Simulation summary

the reaction Ti(NH)F4* → Ti(NH)F3* + F* on TiN(100) by non-spin-polarized r2SCAN+rVV10//rev-vdW-DF2 in VASP (remark: the same calculation in rev-vdW-DF2 missed its lab check; these minima needn't be the lowest) → forward barrier from the local minimum just before the transition state 1.335 eV, reverse barrier from the local minimum just after the transition state 0.796 eV
H2O adsorbed on a diamond (111) slab with each outermost C capped by one H, molecular adsorption, coverage 1.14 nm⁻² by r2SCAN+rVV10 (remark: not checked against measurements) → adsorption energy (negative if bound) -0.13 eV
(100)-(2×1) Si0.5Ge0.5 with one H on each dimer atom, etch step (*Ge)Ge(OH)3 + H2O(g) → *GeH + Ge(OH)4(g) (H2O breaking the last Ge-Ge back bond; once the site has reacted with 2 H2O), surface unit cell of 1.22 nm² by transition-state theory on RPBE//r2SCAN+rVV10 (remark: r2SCAN+rVV10 missed its lab check on barriers; one random arrangement of the alloy) → log10 of the rate of crossing the barrier in s⁻¹ (from the gas at 1 Torr, per free site, 25 °C) -22.8, log10 of the rate of crossing the barrier in s⁻¹ (from the gas at 1 Torr, per free site, 250 °C) -12.4, log10 of the rate of crossing the barrier in s⁻¹ (from the gas at 1 Torr, per free site, 600 °C) -6.7, log10 of the rate constant of crossing the barrier in s⁻¹ (from the adsorbed state, 25 °C) -14.6
fluorinated wurtzite ZnO(10-10), with 11.9 F per nm², Cl atom (bonded to 3 Zn of the surface) of reacted MoO2Cl2 (split into ClMoO2 (on F, O and Zn) and Cl (on Zn)), coverage 0.75 per nm² by PBEsol ΔSCF on r2SCAN+rVV10 geometries (remark: not checked against measurements; the surface is metastable, as it has a lower form; other products may be lower) → core-level Cl 2p3/2 binding-energy shift (relative to Cl bonded to Mo in gaseous MoO2Cl2) -0.74 eV